When dissolved Ti in osmium (Os) (P6_3/mmc, #194) is calculated with DFT (r2SCAN) (remark: this method missed its lab check on differences between solutes), the equilibrium activation energy of diffusion by vacancies, from its most stable site is 6.38 eV.